At the r2SCAN+rVV10 level, the 119Sn Mössbauer spectrum of Ba₂Au₃SnSb₄ (P4̄m2, #115) shows a δ(Sn) relative to CaSnO₃ or SnO₂ of 2.62 mm/s, a quadrupole splitting ΔE_Q of Sn of 1.48 mm/s, a main component V_zz of the EFG tensor at Sn of -17.9 ×10²¹ V/m² and an asymmetry parameter of the electric field gradient at Sn of 0.00.